Computed values

At the PET-OMat-S (machine-learned potential) level, a (001)-oriented Ag₂Pd₃Pt surface in P2₁/m (8.4 Å thick film) shows a specific surface energy of 1.23 J/m2.

At the PET-MAD-S 1.6 (machine-learned potential) level, a (010)-oriented AuY₆Se₅ surface in C2/m (12.1 Å thick film) shows a specific surface energy of 0.82 J/m2.

At the optB86b-vdW level, a (100)-oriented HgCd₂S₂Te surface in Imm2 (12.9 Å thick film) (remark: doubtful: it includes the strain energy of another functional's geometry) shows a specific surface energy of 0.38 J/m2.

At the r²SCAN-L level, a (100)-oriented PdF₄ surface in Fdd2 (13.8 Å thick film) (remark: doubtful: it includes the strain energy of another functional's geometry) shows a specific surface energy of 0.98 J/m2.